First-principles data

compound & symmetry & system & theory & remark & magnetic moment [μB per atom] \\
\hline
orthorhombic Pt6Ni5P & Immm & (0 0 1)-oriented surface, 11.5 Å thin film & r²SCAN & - & 0.5 \\
double perovskite Ca2NiWO6 & - & - & HSEsol & - & 0.2 \\
rhombohedral FeCo2Ni & R3m & (11-20)-oriented surface, 6.2 Å thin film & HSE06 & doubtful: the run may have ended in a false, metastable or unconverged electronic or spin state & 1.9 \\
NbNi8 & - & (100) film, about 11 Å thick ({110} on the underlying cubic axes) & LDA & doubtful: the smearing may have much effect on the result & 0.1 \\